{"compound": "amorphous SiO2 surface with an OH density of 4.1 nm⁻²", "system": "etch step (*O)3Si(OH) + HCl(g) → (*O)2SiCl(OH) + *OH (HCl breaking the Si-O back bond), starting geometry around one Si atom: Si-O bonds of 1.60, 1.63, 1.64 and 1.64 Å, in a cell of 1.45 nm²", "method": "r2SCAN+rVV10", "remark": "one patch of a glass that a learned potential made; one site of one small amorphous model; the surface is metastable, as it has a lower form", "bond distance of the new Si–Cl bond in the final state [Å]": 2.05, "bond distance of the new O–H bond in the final state [Å]": 0.96}
{"compound": "the aqueous cleavage of the Si-Cl bond of Si(OSiH3)(OH)2-Cl (a cluster model of SiO2 with leftover Cl) by water (helped by HF)", "system": "3 further explicit waters, etchant at 1 mol/L, associative path", "method": "r2SCAN-D4/SMD//B3LYP-D4", "remark": "this method missed its lab check; the change with temperature is unreliable", "log10(k_Eyring/s⁻¹) per bond at 80 °C with 1 mol/L etchant": 5.1}
{"compound": "monoclinic HfO2", "system": "nearest-neighbor Ti_Hf–F_O pair, lowest-energy configuration for each charge state", "method": "DFT-r2SCAN", "remark": "the supercell may bias an open shell's anisotropy; not checked against measurements", "minimum eigenvalue of the elastic dipole tensor P(q = -1), electron chemical potential at the VBM (positive for a defect that expands the host) [eV]": -1.5, "median eigenvalue of Pij for q = -1 and EF = Ev (positive = lattice expansion) [eV]": 1.4, "P_max(q = -1, EF = E_VBM), largest eigenvalue of the elastic dipole tensor (positive = expansion) [eV]": 6.7}
{"compound": "dimerized Si(100)-(2×1) surface saturated with one H atom per dimer atom", "system": "trichloro(cyclopentadienyl)hafnium adsorbed, supercell area 1.18 nm², p_gas = 10 Pa", "method": "transition-state theory on rev-vdW-DF2//r2SCAN+rVV10", "remark": "not checked against measurements", "log10 θ_mol,eq (fractional, non-reactive) at 250 °C": -10.1}
{"compound": "amorphous indium gallium zinc oxide with an atomic ratio of In:Ga:Zn = 1:1:2", "system": "Zn atom (neighbours O at 1.88, 1.88 and 2.09 Å; H at 1.72 Å; nearest metal In at 2.90 Å; 1.72 Å from the defect) at an O vacancy holding two H (charge +2; as one H on metal and a hydroxyl; the missing O was bonded to 3 In and 1 Zn; nearest metals Zn at 1.9 Å, In at 2.0 Å, In at 2.3 Å, In at 2.9 Å and Zn at 3.7 Å)", "method": "HSE06 on r2SCAN geometries", "remark": "such values missed their lab check; a learned potential made the glass", "C_Q (e²qQ/h) of ⁶⁷Zn [MHz]": -25.6, "EFG tensor asymmetry": 0.36}
{"compound": "a-InZnO (In:Zn = 1:5)", "system": "O atom (neighbours Zn at 1.93 Å (which has 4 O), Zn at 2.05 Å (4 O), In at 2.16 Å (6 O), In at 2.23 Å (6 O); 5.12 Å from the defect) at interstitial H (charge 0; as H on metal; nearest metals Zn at 1.7 Å, Zn at 1.7 Å, In at 2.8 Å, Zn at 3.0 Å and In at 3.0 Å)", "method": "HSE06 on r2SCAN geometries", "remark": "a learned potential made the glass; the structure isn't a minimum in HSE06; this form is never the stable one in HSE06", "s-projected atomic spin population (PAW sphere) [electrons]": 0.002, "p-projected spin density integrated over the atomic PAW sphere [electrons]": 0.092}
{"compound": "aluminum interstitial in amorphous GeO2", "system": "defect charge +3, EF at mid-gap, mean over cells (lowest-energy site in each)", "method": "DFT-r2SCAN", "remark": "not checked against measurements; a learned potential made the glass", "solution energy referenced to bulk Al [eV]": -2.23, "solution energy relative to an isolated Al atom [eV]": -5.82}
{"compound": "added fluorine atom in amorphous WSi2", "system": "no ZPVE, mean of per-cell values", "method": "PBEsol on rescaled r2SCAN geometries", "remark": "not checked against measurements; a cell of the glass isn't fully settled; an unconverged hop may be higher; for H in metallic glasses such barriers are mostly above the measured ones; a learned potential made the glass", "energy barrier to permeation per permeating atom measured from gas-phase F2 [eV]": -0.19}
{"compound": "gaseous acnac", "system": "name: the neutral radical of the 4-methylamino-3-penten-2-onato ligand", "method": "ωB97X-D3(BJ)", "Hirshfeld spin density on the CH group": 0.49, "integrated spin density on the O atom (Hirshfeld partitioning)": 0.17}
{"compound": "amorphous indium gallium zinc oxide with an atomic ratio of In:Ga:Zn = 2:2:1", "system": "Ga atom (bonded to 4 O; 3.61 Å from the defect) at interstitial H (charge +1; as a hydroxyl; nearest metals In at 2.6 Å, Ga at 2.6 Å, In at 2.7 Å, Ga at 2.7 Å and Ga at 3.0 Å)", "method": "DFT-r2SCAN", "remark": "such values missed their lab check; a learned potential made the glass", "⁷¹Ga C_Q [MHz]": 9.0, "EFG tensor asymmetry": 0.62}
{"compound": "Rh(CH2CHCH2)* + O* → Rh(CH2CHCH)* + OH* on Rh(211)", "method": "rev-vdW-DF2", "C-H bond length in the transition state (breaking bond) [Å]": 1.40, "forming H-O bond distance at the TS [Å]": 1.25, "magnitude of the TS imaginary frequency with the slab atoms held fixed [cm^-1]": 1541, "net Bader charge on the adsorbate in the activated complex [e]": -0.62, "zero-point energy correction to the forward activation energy [eV]": -0.13}
{"compound": "SF6 adsorbed on bare Ru(0001)", "system": "coverage 0.99 per nm², intact", "method": "rev-vdW-DF2", "remark": "the same calculation in r2SCAN+rVV10 missed its lab check; at best metastable, as a reacted form is lower in r2SCAN+rVV10", "adsorption energy (negative if bound) [eV]": -0.20}
{"compound": "amorphous SiOC (9 at.% C, no H, modeled as Si42C10O64)", "system": "reaction Si-O + H2O → Si-OH + H-O of one molecule with one Si-O bond, at one Si–O–Si bridge of 125° chosen for a low-energy transition state and product, scissile bond 1.68 Å, 3 O and 1 C around the attacked Si, 2 Si around the leaving O", "method": "r2SCAN+rVV10", "remark": "this method missed its lab check on reaction energies; the glass is a bond-switching model", "reaction Gibbs energy at 25 °C and 1 bar partial pressure of each gas [eV]": -1.04, "reaction Gibbs energy at 400 °C and 1 bar partial pressure of each gas [eV]": -0.42, "reaction Gibbs energy at 900 °C and 1 bar partial pressure of each gas [eV]": 0.36}
{"compound": "the reaction C2H4* → 2 CH2* on Si-terminated TaSi2(10-12)", "method": "harmonic transition-state theory on RPBE//rev-vdW-DF2", "remark": "the surface itself rearranges", "log10 of the forward rate coefficient in s⁻¹ at 200 °C": 1.8, "log10 of the forward rate coefficient in s⁻¹ at 300 °C": 3.8, "log10 of the forward rate coefficient in s⁻¹ at 400 °C": 5.3, "log10 of the reverse rate constant in s⁻¹ at 300 °C, per site at unit coverages": 2.8, "log10 of the fraction of gas-phase collisions with the surface that lead to reaction at 300 °C": -10.6}
{"compound": "clean NiSi(010) surface (indexed in Pnma with b as the shortest axis)", "system": "C atom (bonded to H, 2 C and Ni; one of 8 alike) of intact adsorbed NiCp2, coverage = 0.89/nm2", "method": "RPBE ΔSCF on r2SCAN+rVV10 geometries", "remark": "its lab check passed, but had no case like this; the thin slab distorts; the surface is metastable, as it has a lower form; partly dissociated, with a bond stretched by over 18%; the hole is probably overscreened in this small cell; a charge-transfer final state, so the main line may lie higher", "binding energy of the C 1s photoemission line (zero at the Fermi level, calibrated using one measured line) [eV]": 284.65}
{"compound": "gas-phase dissociation ZnMe(NC4H8)⁻ → Zn(NC4H8)⁻ + CH3", "system": "ligand: pyrrolidino", "method": "ωB97M-V//ωB97X-D3(BJ)", "remark": "not checked against measurements; the ion is at best metastable", "D(0 K) [eV]": 1.54}